Calculations on rhombohedral F3 O3 Te1 Tl3 (R3, rhombohedral) with SevenNet-0 (machine-learned potential) (remark: doubtful: it relaxed to a cell whose proportions differ from the given one's by over 8%) yield an isotropic shear modulus μ (Hill approximation) of 3.56 GPa, a VRH-averaged elastic modulus E of 10.22 GPa, an elastic stiffness c11 of 33.66 GPa, an elastic stiffness c12 of 31.20 GPa, an elastic stiffness c13 of 21.88 GPa and an elastic stiffness c33 of 25.93 GPa.
Calculations on EuPd2Si2 (P4/nmm) with MACE-MPA-0 (machine-learned potential) yield an isotropic shear modulus μ (Hill approximation) of 32.53 GPa, a VRH-averaged elastic modulus E of 87.98 GPa, an elastic stiffness c11 of 155.8 GPa, an elastic stiffness c12 of 58.30 GPa, an elastic stiffness c13 of 83.93 GPa and an elastic stiffness c33 of 129.7 GPa.
With PET-MAD-S 1.6 (machine-learned potential), we obtain for monoclinic Cd6 S1 Se4 Te1 (C2/m, monoclinic) an isotropic shear modulus μ (Hill approximation) of 29.14 GPa, a VRH-averaged elastic modulus E of 75.63 GPa, a Poisson's ratio (Voigt–Reuss–Hill average) of 0.298, an aggregate compressional wave velocity VP of 3.853 km/s, a transverse acoustic velocity vT in polycrystalline form of 2.068 km/s and a θD from the mean sound velocity of 240.5 K.
With r²SCAN, we obtain for tetragonal F4 La2 Se2 Sr1 (I4/mmm, tetragonal) (in the unit cell of SrLa2S2F4) an isotropic shear modulus μ (Hill approximation) of 51.33 GPa, a VRH-averaged elastic modulus E of 132.9 GPa, an elastic stiffness c11 of 177.2 GPa, an elastic stiffness c12 of 73.38 GPa and an elastic stiffness c13 of 80.73 GPa.
With PET-OMAD-S (machine-learned potential), we obtain for tetragonal C1 Cd2 La1 Os2 (P4/mmm, tetragonal) an isotropic shear modulus μ (Hill approximation) of 80.37 GPa, a VRH-averaged elastic modulus E of 206.2 GPa, an elastic stiffness c11 of 333.1 GPa, an elastic stiffness c12 of 109.3 GPa, an elastic stiffness c13 of 96.54 GPa and an elastic stiffness c33 of 199.6 GPa.
Calculations on trigonal Be1 Mn1 Se1 Te1 (P3m1, trigonal) with MACE-MPA-0 (machine-learned potential) yield an isotropic shear modulus μ (Hill approximation) of 16.36 GPa, a VRH-averaged elastic modulus E of 43.82 GPa, an elastic stiffness c11 of 65.21 GPa, an elastic stiffness c12 of 28.72 GPa, an elastic stiffness c13 of 32.12 GPa and an elastic stiffness c33 of 101.8 GPa.
With MACE-MPA-0 (machine-learned potential), we obtain for ScNi2Ga (Cmcm) an isotropic shear modulus μ (Hill approximation) of 43.26 GPa, a VRH-averaged elastic modulus E of 115.3 GPa, a Poisson's ratio (Voigt–Reuss–Hill average) of 0.333, an aggregate compressional wave velocity VP of 5.120 km/s, a transverse acoustic velocity vT in polycrystalline form of 2.564 km/s and a θD from the mean sound velocity of 350.0 K.
With GFN1-xTB (tight binding), we obtain for tetragonal Cu7 Ni1 (I4/mmm, tetragonal) an isotropic shear modulus μ (Hill approximation) of 18.71 GPa, a VRH-averaged elastic modulus E of 51.79 GPa, an elastic stiffness c11 of 88.77 GPa, an elastic stiffness c12 of 69.72 GPa, an elastic stiffness c13 of 65.75 GPa and an elastic stiffness c33 of 88.75 GPa.